When Sc₃Ta₃Al₂N₂ (Amm2) is calculated with DFT (PBEsol), the average DOS within approximately ±0.2 eV of the Fermi level is 0.556 states/eV per atom.
When a 2D form of VS₂ is calculated with DFT (PBEsol) (remark: doubtful), the average DOS within approximately ±0.2 eV of the Fermi level is 0.785 states/eV per atom and the largest on-site spin moment is 0.001 μB.